hybrid DFT (HSE06) gives intermetallic NbRu$_{2}$Pt (P4/mmm, no. 123) a lowest optical phonon at the zone centre (negative if imaginary) of 123.0 cm⁻¹. PET-OMAD-S (machine-learned potential) predicts that the lithium potassium palladium hydride LiKPdH$_{2}$ (I4mm, no. 107) has a lowest optical phonon at the zone centre (negative if imaginary) of 50.25 cm⁻¹.